At the r²SCAN level, Mn substituting for Ru (14-fold site) in CaNb2Ru3 (P4/mmm) (1 in 12) shows a unit-cell parameter a of 3.179 angstrom, a c lattice constant of 10.14 angstrom, a mean distance between the dopant and its 14 nearest neighbours of 2.907 angstrom and a ΔV/V (per-atom volumes) of -0.830 %.